First-principles data

BaSrAuSb (F-43m, no. 216) was studied in EV93, where its electron effective mass equals 0.18 mₑ.

ordered Ba0.2Ca0.8O (C2/m, no. 12) was studied in r²SCAN, where its minimum optical phonon frequency ω_min at the Γ point (imaginary modes negative) equals 86.64 cm^-1.